LDA predicts that a Zr atom occupying a Sc lattice site (site 1 of 3) in Sc2S3 [R-3] (1/12 substitution) (remark: doubtful) has a substitution energy of 0.9 eV.